First-principles data

## GaN (0001) bearing three Cl atoms for each four Ga atoms of the top layer, one impact of a neutral 15 eV Ar atom, 0° incidence, aimed 0.1 Å from the midpoint of the widest opening between the uppermost atoms, line of flight 0.89 Å from a Ga atom lying 0.1 Å beneath the top and 0.96 Å from a N atom lying 0.7 Å beneath the top, T<sub>slab</sub> = 0 K
r2SCAN molecular dynamics results
remark: one trajectory, not a mean
kinetic energy of the atoms that stay (at the run's end, after 267 fs): 5.01 eV
gain in potential energy (at the run's end, after 267 fs): 5.48 eV
energy carried off by the damping that stands for the surrounding solid (at the run's end, after 267 fs): 2.23 eV

## monoclinic HfO<sub>2</sub>(-111) after fluorination to a coverage of 18.3 F/nm², one impact of a neutral 25 eV Ar atom, incident at 30° from the normal, on a line that passes 1.02 Å from F 1.2 Å above the top and 1.97 Å from F 1.0 Å above the top, slab at 0 K
r2SCAN molecular dynamics results
remark: the total energy wasn't well conserved; one trajectory, not a mean
kinetic energy of the atoms that stay (at the run's end, after 465 fs): 4.95 eV
gain in potential energy (at the run's end, after 465 fs): 6.46 eV
energy carried off by the damping that stands for the surrounding solid (at the run's end, after 465 fs): 11.12 eV